Calculated properties

r²SCAN gives MoPt2 in Immm (remark: not checked against measurements; the lattice has imaginary phonons at 295 K in one or more functionals) an areal ballistic conductance for transport normal to the (111) plane of 1.07 ×10¹⁵ S/m² and a mean ballistic G/A, averaged over all planes of 0.893 ×10¹⁵ S/m².
DD-PBE0 on HSE06 geometries predicts that a complex of a Ge-for-Si substitution and an O interstitial in low quartz (SiO₂) (charge +2, spin 1, about C1 symmetry, nucleus: O with 2 Si at 1.62 Å, 2.93 Å from the atom with the most spin) has a ¹⁷O isotropic hyperfine coupling constant of -1.34 MHz, an anisotropic ¹⁷O hyperfine coupling constant b (A∥ = a + 2b) of -0.69 MHz, a ¹⁷O quadrupolar coupling constant C_Q of -5.41 MHz and a N↑ − N↓ in the atom's Voronoi cell of 0.004 electrons.
DD-r2SCAN predicts that interstitial Cd in diamond cubic Si in Fd-3m (net spin 0 μB at charge +2 and 1 μB at charge +1) (remark: one charge is never the lowest (negative U)) has a trap level E_t − E_v (+1/+2) of 0.54 eV and a trap depth E_c − E_t (+1/+2) of 0.61 eV.
PBE0-D3(BJ)//ωB97X-D3(BJ) gives the gas-phase dissociative ionization e⁻ + SnClBr3 → SnClBr2 + Br⁺ + 2 e⁻ (remark: not checked against measurements) a thermochemical reaction threshold ΔE(0 K) of 14.68 eV.
LAK on r2SCAN geometries gives a Zn atom (neighbours O at 1.90, 1.95 and 1.96 Å; nearest metal Ga at 2.88 Å; 1.91 Å from the defect) at an O vacancy (charge +1; the missing O was bonded to 1 Ga and 3 Zn; nearest metals Ga at 1.8 Å, Zn at 1.9 Å, Zn at 2.4 Å, Zn at 2.4 Å and Zn at 3.3 Å) in amorphous phase of In-Ga-Zn-O with 2:1:3 cation stoichiometry (remark: not checked against measurements; a learned potential made the glass; it may ionize in a larger cell; the isotropic part lacks core polarization; this form is never the stable one in HSE06) an isotropic ⁶⁷Zn hyperfine coupling constant of 122 MHz, a ⁶⁷Zn hyperfine principal value (smallest in magnitude) of 113 MHz, an intermediate-magnitude ⁶⁷Zn A-tensor principal component of 113 MHz and a principal ⁶⁷Zn HFCC (largest in magnitude) of 140 MHz.
r2SCAN ΔSCF gives an O atom (of a hydroxyl; neighbours Zn at 1.94 Å (which has 4 O), Zn at 1.98 Å (4 O), Zn at 2.16 Å (4 O); H at 0.998 Å; 1.0 Å from the defect) at interstitial H (charge +1; as a hydroxyl; nearest metals Zn at 2.2 Å, Zn at 2.4 Å, Ga at 2.4 Å, Zn at 2.5 Å and Zn at 2.5 Å) in amorphous phase of In-Ga-Zn-O with 1:3:2 cation stoichiometry (remark: a learned potential made the glass; without the cell's charged background, about 0.2 eV higher per unit of positive charge) a ΔBE(O 1s) relative to the O mean in the defect-free film of 1.08 eV.
DD-RSH-CAM gives a Cl-for-F substitution in alpha-AlF₃ a distance between Cl and its nearest neighbor Al in the 0 charge state of 2.16 Å and an off-center displacement of Cl (charge state 0) of 0.67 Å.
r2SCAN+rVV10 predicts that the reaction HCl(g) → Cl(surface) + 1/2 H2(g) on β-Si₃N₄(10-10) with 13.6 × 10¹⁴ Cl atoms/cm² adsorbed on the previously clean surface (A = 1.32 nm² per surface cell) (remark: not checked against measurements; a rebuilt layer, which a real surface needn't reach) has a coverage-averaged reaction energy, 0 → this coverage of -0.02 eV.
rev-vdW-DF2 predicts that the reaction NbI₅* + SiH₃* → NbI₄* + SiH₃I* on the Si-terminated NbSi₂(10-12) surface (remark: this method puts whole depositions too far uphill; the surface itself rearranges) has a Δ_rE for separately adsorbed species of 0.00 eV.
HSE gives an O atom (bonded to 2 Si at 1.58 to 1.60 Å with an angle of 149°; 4.6 Å into the amorphous Si2N2O from the interface) in a stack of Si₂N₂O-on-silicon system with (001) substrate orientation (remark: one small model of the interface) a ground-state intrinsic atomic orbital (IAO) charge on the oxygen atom of -0.93 e.
rev-vdW-DF2 gives Zr(NMe2)4 adsorbed on bare RuAl(110) (molecular adsorption, coverage 1.00 nm⁻²) (remark: the same calculation in r2SCAN+rVV10 missed its lab check) a binding energy to the surface (negative if bound) of -3.05 eV.
GGA-PBEsol gives Ca-alloyed SrHfO₃ perovskite with 2 Ca on the Sr sublattice per 8 formula units (one stress-free quasi-random supercell, space group: P21/m, pseudocubic axes: a ≤ b ≤ c, single domain, temperature: 0 K, strain: fixed) (remark: not checked against measurements) a secant permittivity along a between ±1 MV/cm of 33.6, a ΔP_a at E = 1 MV/cm of 2.89 μC/cm² and a dielectric energy density under a field of 1 MV/cm applied along a of 1.44 J/cm³.
HSE06 (relaxed in HSE06) gives interstitial H in amorphous In2O3 (180-atom sample no. 6, Fermi level at the conduction band minimum, against ½H2) (remark: a learned potential made the glass; the activation energy is too high, to judge by measurements) an E_f + E_m (lowest formation energy, long-range migration barrier), q = +1 of -0.25 eV.
optB88-vdW//r2SCAN+rVV10 gives the reaction O-H* + Ru(EtCp)2 → O-Ru(EtCp)* + EtCpH (Ru(EtCp)2 = bis(ethylcyclopentadienyl)ruthenium) on amorphous MoO3 with 4.1 OH per nm² (a model of molybdenum's native oxide) (1.46 nm² cell) (remark: r2SCAN+rVV10 missed its lab check on barriers; one patch of a glass that a learned potential made) an apparent barrier (transition state vs. separated reactants) of -0.36 eV.
ωB97X-D3(BJ) predicts that gaseous Si(vinyl)F⁺ (doublet, cation of: fluoro(vinyl)silicon) has a charge on the Si atom from Hirshfeld population analysis (HPA) of 0.82 e, a Hirshfeld charge of the vinyl ligand of 0.28 e, a charge on the F atom from Hirshfeld population analysis (HPA) of -0.10 e, an integrated spin density on the Si atom (Hirshfeld partitioning) of 0.72, a vinyl Hirshfeld spin population of 0.21 and an integrated spin density on the F atom (Hirshfeld partitioning) of 0.07.
r²SCAN gives Al–Ti co-doped polar o-phase HfO₂ (Pca2_1) with Al on 6.25% and Ti on 3.12% of cation sites, compensated by vacancies on 1.56% of O sites (all stresses relaxed to zero, one SQS model Hf₂₉Al₂TiO₆₃, homogeneous (not domain-wall) switching with polar and spacer layers swapped) (remark: not checked against measurements) a barrier height for polarization switching of 44.1 meV per formula unit, a total energy change on polarization reversal with the dopant configuration frozen of 18.9 meV per formula unit and a spontaneous polarisation along c, taken as half the switched charge of 40.8 μC/cm².
CCSD(T)//ωB97X-D3(BJ) predicts that O atom elimination from CoOBr₂ upon gas-phase electron capture to leave the CoBr₂⁻ anion (remark: not checked against measurements; some of this molecule's thresholds have a large triples correction) has a thermochemical reaction threshold ΔE(0 K) of -0.52 eV.
RPBE-D3//r2SCAN+rVV10 predicts that SiH₂ on am-HfO₂ with a surface OH concentration of 6.7×10¹⁴ cm⁻² (molecular adsorption, coverage 0.84 nm⁻²) (remark: not checked against measurements; one small patch, and a learned potential made the glass; at best metastable, as a reacted form is lower in r2SCAN+rVV10; a bond of the surface opens) has a binding energy to the surface (negative if bound) of -0.77 eV.
rev-vdW-DF2//r2SCAN+rVV10 predicts that the etch step (*F)2(*O)2(*OH)Zn → the surface without it + ZnF2(g) (ZnF2 leaving; once the site has reacted with 2 HF) on uncovered amorphous InGaZnO₄ surface (A = 1.16 nm² per surface cell) (remark: not checked against measurements; one patch of a glass that a learned potential made; other bonds change too) has a reaction energy including product desorption of 2.36 eV.
r²SCAN gives an In atom (with a share of the trapped electrons; neighbours O at 2.10, 2.11, 2.13 and 2.54 Å; nearest metal In at 2.98 Å; 1.7 Å from the defect) at an O vacancy (charge 0; the missing O was bonded to 4 In; nearest metals In at 1.7 Å, In at 1.9 Å, In at 2.4 Å, In at 2.7 Å and In at 3.6 Å) in amorphous phase of In-Ga-Zn-O with 2:1:1 cation stoichiometry (remark: such values missed their lab check, which had only other elements; a learned potential made the glass) a quadrupole coupling constant C_Q of ¹¹⁵In of -167 MHz and a quadrupole asymmetry parameter η of 0.76.
rev-vdW-DF2//r2SCAN+rVV10 gives the reaction Al* + NH3(g) → Al(NH3)* at a top Al atom (originally bonded to 2 O and 2 F) on amorphous Al2O3 with 7.2 F per nm² (1.11 nm² cell) (remark: not checked against measurements; a state may be metastable; one patch of a glass that a learned potential made; the surface is metastable, as it has a lower form) a ΔE_rxn for the ligand-uptake step of -1.19 eV.
B2GP-PLYP-D3(BJ)//ωB97X-D3(BJ) predicts that the gas-phase ion-pair formation e⁻ + CoCl2(SMe2) → CoCl(SMe2)⁺ + Cl⁻ + e⁻ (remark: not checked against measurements) has a thermochemical reaction threshold ΔE(0 K) of 7.32 eV.
r2SCAN ΔSCF on r2SCAN+rVV10 geometries predicts that a C atom (in C8H10O2Ru; bonded to 3 C and Ru; one of 2 alike) of the adsorbed product of the step Ru(dmbd)(CO)3 → Ru(dmbd)(CO)2* + CO* (dmbd = 2,3-dimethylbutadiene) on Mo(110) (clean surface) (θ = 0.89 nm⁻²) (remark: not checked against measurements; the product may have lower forms) has an initial-state part of the C 1s shift (relative to C bonded to 3 C and Ru in gaseous Ru(dmbd)(CO)3, after adding the adsorbate-free surface's work function) of 0.31 eV.
r2SCAN+rVV10 gives La–Al co-doped polar o-phase HfO₂ (Pca2_1) with La on 6.25% and Al on 6.25% of cation sites, compensated by vacancies on 3.12% of O sites (fully relaxed Hf₂₈La₂Al₂O₆₂ supercell, one special quasi-random structure) (remark: not checked against measurements; the polar phase is strongly distorted) a K_VRH of 192 GPa and a shear modulus (Voigt–Reuss–Hill average) of 83 GPa.
ωB97M-V//ωB97X-D3(BJ) gives the gas-phase dissociation SiCl2(NMe2)2⁻ → SiCl(NMe2)2⁻ + Cl (remark: not checked against measurements; the ion is at best metastable; a dipole-bound anion wouldn't show in this basis) an energy of dissociation at 0 K of 3.02 eV.
r²SCAN predicts that La2Zn5Pb in Cmcm (r2SCAN structure, axes a < c < b) has an areal ballistic conductance for transport normal to the (001) plane of 0.247 ×10¹⁵ S/m², an areal ballistic conductance for transport normal to the (100) plane of 0.378 ×10¹⁵ S/m², an areal ballistic conductance for transport normal to the (010) plane of 0.186 ×10¹⁵ S/m², an areal ballistic conductance for transport normal to the (110) plane of 0.369 ×10¹⁵ S/m², an areal ballistic conductance for transport normal to the (101) plane of 0.358 ×10¹⁵ S/m² and an areal ballistic conductance for transport normal to the (011) plane of 0.236 ×10¹⁵ S/m².
r2SCAN+rVV10 predicts that the reaction GeH4(g) → GeH3* + H* (dissociative adsorption) at the two atoms of one dimer (bare Si and bare Si) on clean Si-terminated Ge(001)-(2×1) (lateral cell area of 2.56 nm²) has a new Ge-Si bond length in the product of 2.37 Å and a new H-Si bond length in the product of 1.49 Å.
ωB97M-V//ωB97X-D3(BJ) predicts that the gas-phase reaction GeF₂Cl₂⁻ → GeF₂Cl⁻ + Cl (remark: not checked against measurements) has an energy of dissociation at 0 K of 1.95 eV.
LC-ωPBE-D3(BJ)/SMD//B3LYP-D4 gives Si nitride Si-N bond cleavage by OH⁻ (SiF₃-NH₂ cluster, aqueous phase) (1 M etchant, 3 more waters treated explicitly, associative channel) (remark: this method missed its lab check; the change with temperature is unreliable; ωB97M-V's Si-N barriers are far below those from measured etch rates) a log10 of the per-bond transition state theory rate in s⁻¹ at 80 °C in 1 M etchant of 4.6.
r2SCAN + Landauer transport gives Co substituting for Al at the Σ3 (112)[1-10] symmetric tilt grain boundary in CsCl-type NiAl (4.98 solute atoms per nm²) (remark: this method missed its lab check on pure metals' clean boundaries; the solute changed the boundary's structure; the functionals differ widely on the added resistance; what a magnetic solute adds depends strongly on the functional; the functionals differ on the solute's moment; may not be converged) an AR_↑ of 0.594 fΩ m² and a spin-down resistance-area product of 1.50 fΩ m².
HSE06 on r2SCAN+rVV10 geometries predicts that layered hexagonal AlN (layers constrained to be planar) with 8.33% of the cations replaced by In atoms that fill adjacent basal planes one after another (no applied stress or strain, modeled with an Al₄₄In₄N₄₈ cell) (remark: this method missed its lab check) has a calculated band gap E_g (counting any defect levels) of 4.1 eV.
r2SCAN on r2SCAN+rVV10 geometries predicts that a surface Ru atom (bonded to 9 Ru, and to 2 C of the adsorbate; level with the adsorbate-free surface's top heavy atom) beside intact adsorbed benzotriazole on bare Ru(0001) (coverage 0.99 per nm²) has a ground-state q_Bader(Ru) of 0.08 e and a final-state partial charge on Ru from Bader analysis, including the charge of the core hole of -0.22 e.